Calculated properties

Within r²SCAN+rVV10, the reaction Ru(PhEt)(Et-chd) → Ru(PhEt)* + Et-chd* (Ru(PhEt)(Et-chd) = (1-ethyl-1,4-cyclohexadiene)(ethylbenzene)ruthenium) at a full inhibitor layer of pyridine (bound by pyridine → C5H4N* + ½ H2; 4.7 per nm²) on bare Cu(111) (1.48 nm² cell) (remark: not checked against measurements; a surface atom is drawn up, over an unknown barrier; from a constrained structure, not a true saddle; its electronic state is in doubt) is found to have an energy of the transition state with respect to the separated reactants of 3.47 eV, an activation energy E_a referenced to the adsorbed state of 4.19 eV and a ΔE_TS = E_TS(with inhibitor) − E_TS(without inhibitor), best site on each surface of 3.75 eV.
The reaction C6H11* + H2 → C6H12 + H* at a full inhibitor layer of 3-hexyne (bound by hexyne + H* → C6H11*; 2.7 per nm²) on model native oxide of Mo: a-MoO3, 4.1 OH nm⁻² (surface cell area 1.46 nm²) was studied in r²SCAN+rVV10 (remark: one patch of a glass that a learned potential made), where its transition-state Bader charge of the reacting O atom equals -0.84 e and its transition-state Bader charge of the reacting C atom equals -0.37 e.